First-principles data

Ga6AlAsSb6 (space group R3m, rhombohedral), at 4 GPa by PET-OMAD-S (machine-learned potential) → volume per atom 25.9 Å^3/atom